Computed values

compound  space group  theory  result
ZrRu2Zn  P4/mmm  BLYP  mean atomic volume 16.3 Å3/atom
Pb2GeO4  P1  LDA  heat of formation -1.38 eV per atom
ordered ZnSe0.8Te0.2  R3m  PBEsol  electron band mass 0.08 mₑ
ThAg2K2S4  C2/m  HSEsol  computed smallest direct gap 2.309 eV